Calculated properties

PBEsol predicts that the band of the symmetric Si-Cl stretch of Cl bonded to Si (one mode per cell) at the reacting site after the step O-H* + SiHCl3 → O-SiHCl2* + HCl on amorphous SiO2 surface carrying 4.1 × 10¹⁴ OH/cm² (1.5 nm² cell) (remark: one small patch, and a learned potential made the glass; the product may have lower forms) has a mean length of the bonds involved in the stretch of 2.057 Å.